Calculated properties

## Ge vacancy near the interface of pseudomorphic Si0.5Ge0.5 on Si(001), 7.7 Å into Si0.5Ge0.5 from interface 1, local environment 3 Ge + 1 Si
HISS results
remark: one site in one model; a nearby site is lower; a lower state of another sort isn't counted; the same calculation in HSE06 missed its lab check
spacing of the (q/q−1) and (q+1/q) charge transition levels, U_eff = ε(q/q−1) − ε(q+1/q), at q = 0: 0.65 eV